Crystal	Symmetry	Case	Functional	Shortest interatomic distance to Ag at the core [Å]	Loewdin partial charge of the silver atom at the dislocation core [e]	Separation between the most favourable binding site and the centre of the dislocation core [Å]	Percentage excess in Voronoi volume at its preferred site in the pristine core [%]
gold (Au)	Fm-3m	Ag_Au at the 60° 1/2⟨110⟩ dislocation, slip vector 1/2⟨110⟩ on (111), line sense along ⟨110⟩, one defect per 8.7 Å of dislocation length	PBEsol	2.82	0.30	3.0	3.0